Calculated properties

GaAlIn2N4 (Pm, No. 6), neutral N self-interstitial, vs. pure elements, 32 atoms/cell
functional: GGA-PBE
formation energy E_f: 3.18 eV

(001) Na3AsS4 surface (P-42_1c, No. 114), t_film = 10.8 Å
functional: GGA-PBEsol
ionization potential: 5.97 eV